Computed values

Fe8Si (iron silicide) (I4/mmm) by HISS → N(E) within ~0.2 eV of E_F 0.354 states/eV per atom, spin polarisation in the vicinity of the Fermi level -46.52 %, largest local magnetic moment (spin contribution) 2.965 μB
Cu-Zn compound Cu3Zn (C2/m) by DFT (r2SCAN) → N(E) within ~0.4 eV of E_F 0.258 states/eV per atom
Al2Te5 (C2/m) by rVV10 → atomic volume 33.3 Å3/atom
Cu2GaAlO4 (copper gallium aluminum oxide) (Imm2), Hg_Cu (site 2 of 3), 1 in 8 by hybrid DFT (HSE06) (remark: doubtful: it includes the strain energy of another functional's geometry) → substitutional energy 2.43 eV
Ti-Nb-Rh compound Ti2NbRh3 (P4/mmm) by r²SCAN+SOC (remark: doubtful: it includes the strain energy of another functional's geometry) → ΔH_f -0.70 eV atom⁻¹
(100)-oriented Ca2Cl2CuO2 surface (I4/mmm), 9.6 Å film by hybrid DFT (HSE06) → N(E) within ~0.2 eV of E_F 0.091 states/eV per atom
Mg2Si (magnesium silicide) (Pnma), (001) facet, 4.0 Å film by HISS → conduction band minimum below the vacuum level 2.83 eV
Mg2Sc6N (Fm-3m) by GAM → N(E) within ~0.2 eV of E_F 0.949 states/eV per atom
BaPdAgSb2 (P4/nmm), neutral Sb-on-Ag antisite, 30-atom cell by DFT (r2SCAN) → average displacement of first-nearest-neighbor atoms away from the defect site 0.153 Å, maximum change in position of a host atom 0.165 Å
Mn-Rh-Au-Ga compound MnRh4AuGa2 (P4/mmm), neutral v_Au, 32-atom cell, from the pure elements by DFT (r2SCAN) (remark: doubtful: it includes the strain energy of another functional's geometry) → formation energy E_f 1.06 eV
HfMg2NP3Ti (C2/m) by DFT (r2SCAN) → atomic volume 16.6 Å3/atom
ordered GaP0.75Sb0.25 (R3m), neutral Ga_P (site 2 of 3), 32-atom cell by hybrid DFT (HSE06) (remark: doubtful: the moment doesn't fit the electron count, so bands are partly filled on this k-mesh) → theoretical maximum gap around the Fermi energy 0.343 eV, theoretical HOMO-LUMO gap 0.000 eV, total spin moment per cell 0.504 μB, largest local magnetic moment (spin contribution) 0.066 μB